Simulation summary

orthorhombic BaMgAg₂Au in Imm2, No. 44; PET-MAD-S 1.6 (machine-learned potential); bulk modulus 48 GPa
Ba3S2Se in P-3m1, on the lattice of Pb3S2Se; hybrid DFT (HSE06); calculated energy band gap 2.5 eV
Ca4H6BrCl in C2/m; r2SCAN+D3(BJ); static dielectric constant 13
orthorhombic SnSi₃ in Pmmn, No. 59, -2.25% biaxial strain in the (010) plane; B1WC (remark: doubtful); calculated lowest direct bandgap 0.772 eV
quaternary Heusler MnCoNiSn in F4̄3m, No. 216, +1% biaxial strain in the (001) plane; DFT-PBEsol; electronic DOS in a window of about ±0.2 eV centered on the Fermi energy 0.848 states/eV per atom; average band velocity magnitude at E_F 3.293 10⁵ m/s; spin polarisation near the Fermi level -43.64 %; maximum spin magnetic moment on a single atom 3.384 μB; ΔE vs. the undeformed cell -0.315 meV per atom; average of the two in-plane principal stresses (tension taken as positive) 0.150 GPa
orthorhombic MgSc₂Ta in Cmmm, No. 65; HSE12s (remark: doubtful: it relaxed to a cell whose proportions differ from the given one's by over 8%); calculated energy band gap 0.0 eV
orthorhombic Al₄P₃Sb in Amm2, No. 38, +2% uniaxial strain along [100], other dimensions held; vdW-DF3-opt2; ΔE vs. the undeformed cell 3.683 meV per atom; uniaxial stress (+ tensile, − compressive) 2.578 GPa
hexagonal Ti₄C₂SSe in P6̄m2, No. 187; hybrid DFT (HSE06); softest optical mode frequency at q = 0 (negative if unstable) 145.2 cm^-1
orthorhombic SrMnRuAs₂ in F222, No. 22; DFT-PBEsol (remark: not the ground state); net magnetic moment μ 0.0 μB/atom
trigonal CaMg₅P₄ in P3̄m1, No. 164, +2.4% biaxial strain in the (0001) plane; vdW-DF3-opt2; mean atomic volume 21 Å³/atom
rhombohedral Y₂OH₄ in R3̄m, No. 166; MACE-MPA-0 (machine-learned potential); softest optical mode frequency at q = 0 (negative if unstable) 113.2 cm^-1
kesterite Ag₂ZnSnTe₄, +2.25% biaxial strain in the (001) plane, other dimensions held; HSEsol; calculated energy band gap 0.8 eV
monoclinic CdSbO₂Cl in P2₁/m, No. 11; SevenNet-0+D3(BJ) (machine-learned potential); formation energy -1.4 eV/atom
tetragonal SrPd₂SiSb in I4mm, No. 107; hybrid DFT (HSE06); softest optical mode frequency at q = 0 (negative if unstable) 44.38 cm^-1
orthorhombic CsKAuAs in Ama2, No. 40; SCAN+rVV10; calculated lowest direct bandgap 1.389 eV
monoclinic InSiTe₂S in C2, No. 5; r2SCAN+D3(BJ); m_e* 0.37 m0
tetragonal NbVMo₂ in P4/mmm, No. 123; DFT-PBEsol; C13 152.6 GPa; C33 398.6 GPa; C44 59.62 GPa; Hill-averaged Poisson ratio 0.345; aggregate compressional wave velocity V_P 6.131 km s⁻¹; transverse wave speed c_T in a polycrystalline solid 2.986 km s⁻¹
orthorhombic Mg₂In₂I₃BrCl₂ in Fmmm, No. 69; MACE-MPA-0 (machine-learned potential); Voigt–Reuss–Hill shear modulus 12.44 GPa; aggregate Young's modulus Y (VRH) 32.19 GPa; highest Gamma-point phonon wavenumber of the calculated cell 331.4 cm^-1; Hill-averaged Poisson ratio 0.294; aggregate compressional wave velocity V_P 3.199 km s⁻¹; transverse wave speed c_T in a polycrystalline solid 1.727 km s⁻¹
C49 HfSi2 in Cmcm, +1% biaxial strain in the (010) plane; DFT (r2SCAN); softest optical mode frequency at q = 0 (negative if unstable) 107.6 cm^-1
rhombohedral BaLa₂Pt in R3m, No. 160; DFT-PBEsol; electronic DOS in a window of about ±0.2 eV centered on the Fermi energy 1.329 states/eV per atom; average band velocity magnitude at E_F 1.837 10⁵ m/s
monoclinic AgHg₂InSeS₃ in Cm, No. 8; TPSS (remark: doubtful: it includes the strain energy of another functional's geometry); formation energy -0.2 eV/atom
trigonal AlB₅N₆ in P3m1, No. 156; TPSS; calculated lowest direct bandgap 4.663 eV
AlB2N2P in I-4m2; vdW-DF2; softest optical mode frequency at q = 0 (negative if unstable) 174.4 cm^-1
Ga2S2Te in Cc; hybrid DFT (HSE06) (remark: doubtful: two programs disagree under PBEsol); nearest-neighbor distance averaged over all atoms 2.320 Å; smallest first-neighbour distance of sulfur 2.216 Å